compound  system  method  remark  ¹⁷O quadrupolar coupling constant C_Q [MHz]
a-In–Ga–Zn–O with cation ratio In:Ga:Zn = 3:1:2  O atom (bonded to 3 In at 2.10 to 2.24 Å), defect-free, quenched sample 1  HSE06 on r2SCAN geometries  such values missed their lab check; a learned potential made the glass  5.02